Calculated properties

Within r2SCAN, Pd$_{27}$Rh$_3$Y$_{10}$ (I4/m) is found to have a formation energy from the elements of -0.83 eV/atom.